| Compound | Method | Eckart transmission coefficient for the highest-energy transition state at 100 °C | Eckart transmission coefficient for the highest-energy transition state at 200 °C | Eckart transmission coefficient for the highest-energy transition state at 300 °C | Eckart transmission coefficient for the highest-energy transition state at 400 °C |
|---|---|---|---|---|---|
| silylation channel of the gas-phase ReCl5 + SiHCl3 reaction leading to Re(SiCl3)Cl4 + HCl | ωB97M-V//ωB97X-D3(BJ) | 1.6 | 1.3 | 1.2 | 1.1 |
| SnCl3F + HF → SnCl2F2 + HCl (gas-phase protonolysis) | ωB97M-V//ωB97X-D3(BJ) | 1.2 | 1.1 | 1.1 | 1.1 |